Calculated properties

formula & symmetry & case & functional & remark & result \\
\hline
lithium metatantalate & R3c, rhombohedral & LiNbO3-type, (11-20)[1-100] shear, other stress components relaxed & PBEsol & past the first instability in r2SCAN & τ_true(γ = 17.5%) 11.5 GPa; τ_true(γ = 19.2%) 11.4 GPa; τ_true(γ = 21%) 5.63 GPa \\
gallium monoarsenide & F-43m, cubic & ordered alloy with C substituting for 1 of 8 Ga atoms, Ga7CAs8 (F-43m), uncharged cell, pure shear stress on (111) along [11-2], other stresses zero & RPBE & - & τ_true(γ = 21%) 4.14 GPa; τ_true(γ = 24.5%) 4.29 GPa; τ_true(γ = 28%) 4.29 GPa; τ_true(γ = 29.8%) 4.24 GPa; τ_true(γ = 31.5%) 4.10 GPa \\
ZnO & P63mc & wurtzite structure, in shear on (10-10) along [-12-10], other stresses relaxed & r²SCAN & - & τ_true(γ = 21%) 6.69 GPa; τ_true(γ = 24.5%) 6.84 GPa; τ_true(γ = 26.2%) 6.78 GPa; τ_true(γ = 28%) 6.58 GPa \\
AlN & P63mc & ordered alloy with Be on 1 of 8 Al sites, wurtzite structure, neutral Al7BeN8 cell of symmetry P3m1, in shear on (10-10) along [-12-10], other stresses relaxed & r²SCAN & - & τ_true(γ = 21%) 16.9 GPa; τ_true(γ = 23.2%) 17.1 GPa; τ_true(γ = 24.5%) 17.1 GPa; τ_true(γ = 26.2%) 16.6 GPa; τ_true(γ = 28%) 14.7 GPa \\